First-principles data

[DFT-r2SCAN] amorphous form of InGaZnO₄, O atom (of a hydroxyl; neighbours Ga at 1.87 Å (which has 5 O), In at 2.10 Å (6 O); H at 0.995 Å; 1.0 Å from the defect) at interstitial H (charge +1; as a hydroxyl; nearest metals Ga at 2.3 Å, In at 2.6 Å, Ga at 2.6 Å, Zn at 2.7 Å and Ga at 2.9 Å) (remark: such values missed their lab check; a learned potential made the glass): ¹⁷O quadrupolar coupling constant C_Q = 5.99 MHz, quadrupolar asymmetry = 0.66